Simulation summary

formula  space group  case  functional  result
tetragonal Sn<sub>4</sub>AgPd  No. 123  -  HSE06  mean density of states in a window of roughly ±0.2 eV centred on E<sub>F</sub> 0.334 states/eV per atom
CsTiO6I  P312  (11-20) surface, 10.4 Å film  r2SCAN+D3(BJ)  ionization potential 7.82 eV